- Cu2InAlS4 [I-42m]: DFT (LDA) hole eff. mass (directional harmonic avg.) 0.333 m_e
- Br3Cd4Cl5 [#6]: r²SCAN+D4 (remark: doubtful) hole eff. mass (directional harmonic avg.) 1.274 m_e
- calcium indate (CaIn2O4) [#11]: DFT-PBEsol hole eff. mass (directional harmonic avg.) 1.815 m_e, Hill shear modulus 38.73 GPa, Hill-averaged Young's modulus 103.0 GPa, νH 0.330, longitudinal sound velocity vl (polycrystalline) 5.211 km s⁻¹
- CsRb2Mg3H9 [R3m]: DFT (r2SCAN) hole eff. mass (directional harmonic avg.) 1.084 m_e, Γ-point frequency of the computational cell's topmost phonon branch 1298 cm⁻¹, E_mix (ref. CsMgH3 and RbMgH3, both R-3m) 2.205 meV/atom
- AsCoO4 [#12]: rVV10 (remark: doubtful) hole eff. mass (directional harmonic avg.) 3.708 m_e
- CsKNa2Te2 [#164]: DFT (r2SCAN) hole eff. mass (directional harmonic avg.) 0.796 m_e
- Au2BiCs4P [#38]: r²SCAN+D3(BJ)-ATM hole eff. mass (directional harmonic avg.) 1.067 m_e
- Cd3HgS3Se [#38]: DFT (LDA) (remark: doubtful: the gap is so narrow that the bands may be inverted) hole eff. mass (directional harmonic avg.) 0.095 m_e